DFT results

Task: estimate the DFT (LDA) result for NbCo3S4 (P-43m) (remark: not the ground state).
Answer: near-Fermi-level density of states (DOS, window half-width ≈ 0.2 eV) 1.143 states/eV per atom, spin polarization near the Fermi level -45.14 % and maximum local spin moment 1.621 Bohr magnetons

Task: estimate the vdW-DF2 result for Y4Ir2AgAuC2 (I4/mmm).
Answer: ΔH_f -0.8 eV atom⁻¹

Task: estimate the PET-OMAD-S (machine-learned potential) result for IrSbS (Pca2_1).
Answer: ΔH_f -0.5 eV atom⁻¹

Task: estimate the DFT (LDA) result for BaAg2SiSe4 (I222).
Answer: atomic volume 24 A^3/atom

Task: estimate the DFT-r2SCAN result for KGaS2 (potassium thiogallate) (C2/c).
Answer: density 2.648 g/cm3, ⟨d_NN⟩ 2.518 Å, lattice constant a 8.111 Å, b 10.43 Å, c-axis lattice parameter 6.001 Å and ∠(a, c) of the conventional cell 121.2 degrees

Q: What does rSCAN give for Pt2NiSi6 (P-3m1)?
A: The atomic volume is 15 A^3/atom.

Task: estimate the MACE-MPA-0+D3(BJ) (machine-learned potential) result for MgCdZnS3 (P1).
Answer: atomic volume 22 A^3/atom

Task: estimate the DFT-r2SCAN result for Mg2NiN2 (C2/m) (+1.5% biaxial strain in the (001) plane).
Answer: atomic volume 12 A^3/atom

Task: estimate the HSEsol result for Ba2Ni2In (R-3m).
Answer: near-Fermi-level density of states (DOS, window half-width ≈ 0.2 eV) 0.769 states/eV per atom

Task: estimate the HSE06+D3(BJ) result for Hf2TiSe3Te3 (P3m1) (at 2 GPa).
Answer: near-Fermi-level density of states (DOS, window half-width ≈ 0.2 eV) 0.201 states/eV per atom

Task: estimate the r2SCAN+rVV10 result for hexagonal boron nitride (+4.5% shear strain between [11-20] and [1-100]).
Answer: calculated electronic band gap 4.5 eV
Experiment gives unstrained BN (hexagonal, P63/mmc) a band gap of 5.9 eV (direct).

Task: estimate the DFT (LDA) result for MgCu2Zn3 (Cmmm).
Answer: calculated electronic band gap 0.0 eV